First-principles data

Hg₄TeSe₂S (space group P4̄2m) by GGA-PBEsol → ρ_calc 7.893 g/cc, average nearest-neighbor distance 2.629 angstrom, lattice parameter a 6.184 angstrom, c 6.160 angstrom, mean distance between the mercury site and the 4 closest atoms 2.676 angstrom
FeMnMo₂ (space group P4/mmm) by GGA-PBEsol → ρ_calc 9.665 g/cc, average nearest-neighbor distance 2.566 angstrom, lattice parameter a 2.980 angstrom, c 5.854 angstrom, mean distance between the molybdenum site and the 8 closest atoms 2.566 angstrom
SnCaF₄ (space group R3̄m) by GGA-PBEsol → ρ_calc 4.406 g/cc, average nearest-neighbor distance 2.378 angstrom, lattice parameter a 3.973 angstrom, c 19.42 angstrom, mean distance between the calcium site and the 8 closest atoms 2.387 angstrom
TaPd (space group P4/nmm) by GGA-PBE → ρ_calc 14.28 g/cc, average nearest-neighbor distance 2.715 angstrom, lattice parameter a 3.313 angstrom, c 6.089 angstrom, mean distance between the palladium site and the 8 closest atoms 2.776 angstrom
Mg₂SSe (space group P4̄m2) by GGA-PBEsol → ρ_calc 2.729 g/cc, average nearest-neighbor distance 2.487 angstrom, lattice parameter a 4.099 angstrom, c 5.782 angstrom, mean distance between the magnesium site and the 4 closest atoms 2.509 angstrom
SnPt₂YP (space group P4/nmm) by GGA-PBEsol → ρ_calc 10.90 g/cc, average nearest-neighbor distance 2.631 angstrom, lattice parameter a 4.394 angstrom, c 9.924 angstrom, mean distance between the tin site and the 5 closest atoms 2.625 angstrom
TaYO₄ (space group P4̄m2) by GGA-PBEsol → ρ_calc 8.247 g/cc, average nearest-neighbor distance 2.097 angstrom, lattice parameter a 3.555 angstrom, c 5.320 angstrom, mean distance between the yttrium site and the 4 closest atoms 2.170 angstrom; vs observed: TaYO4 (phase not stated): density = 7.5 g/cm³ (Nb-activated phosphor)
Nb₂SrBaO₆ (space group Fm3̄m), (001)-plane biaxial strain: +1% by DFT-LDA → ρ_calc 6.410 g/cc, average nearest-neighbor distance 2.179 angstrom, shortest Nb–X distance (X in the first shell) 1.996 angstrom, maximum distance from Nb to its first-shell neighbors 2.027 angstrom, ε_zz (z normal to the (001) plane) -0.530 %
AgBaTeF (space group P4/nmm) by DFT-LDA → ρ_calc 7.105 g/cc, average nearest-neighbor distance 2.715 angstrom, lattice parameter a 4.447 angstrom, c 9.261 angstrom, mean distance between the silver site and the 4 closest atoms 2.817 angstrom
SnZnP₂ (space group Aem2) by DFT-LDA → ρ_calc 4.680 g/cc, average nearest-neighbor distance 2.368 angstrom, lattice parameter a 7.898 angstrom, b 7.916 angstrom, c 11.17 angstrom; vs observed: SnZnP2 (chalcopyrite, I-42d): density = 4.53 g/cm³ (from lattice constants)
FeSi-type RuSi, (001)-plane biaxial strain: -0.75% by GGA-PBEsol → ρ_calc 8.373 g/cc, average nearest-neighbor distance 2.377 angstrom, shortest Ru–X distance (X in the first shell) 2.377 angstrom, maximum distance from Ru to its first-shell neighbors 2.872 angstrom, ε_zz (z normal to the (001) plane) 0.853 %; vs observed: unstrained RuSi (cubic, T^4, P213): density = 8.3 g/cm³
Na2PbSiO4 (space group Pmmm) by PBE+D3(BJ) → ρ_calc 6.157 g/cc, average nearest-neighbor distance 2.070 angstrom, lattice parameter a 2.841 angstrom, b 4.358 angstrom, c 7.521 angstrom, mean distance between the sodium site and the 4 closest atoms 2.259 angstrom
Cu₂Pt₃Co₃ (space group R3m) by GGA-PBE → ρ_calc 13.86 g/cc, average nearest-neighbor distance 2.567 angstrom, lattice parameter a 2.681 angstrom, c 51.35 angstrom, mean distance between the copper site and the 12 closest atoms 2.632 angstrom
Al₂Ta₃Hf₃C₄ (space group P3m1) by r²SCAN → ρ_calc 11.51 g/cc, average nearest-neighbor distance 2.335 angstrom, lattice parameter a 3.201 angstrom, c 19.19 angstrom, mean distance between the hafnium site and the 3 closest atoms 2.223 angstrom
HfC (space group R3m) by GGA-PBE → ρ_calc 9.955 g/cc, average nearest-neighbor distance 2.168 angstrom, lattice parameter a 3.633 angstrom, c 41.71 angstrom, mean distance between the hafnium site and the 4 closest atoms 2.181 angstrom; vs observed: HfC (fcc, Fm-3m): density = 12.67 g/cm³
AlYN₂ (space group R3̄m) by GGA-PBE → ρ_calc 5.162 g/cc, average nearest-neighbor distance 2.219 angstrom, lattice parameter a 3.222 angstrom, c 15.45 angstrom, mean distance between the aluminum site and the 6 closest atoms 2.172 angstrom